Task: estimate the HSEsol result for La2FeScO6 [P4/mmm].
Answer: magnetic moment per atom 0.3 μ_B/atom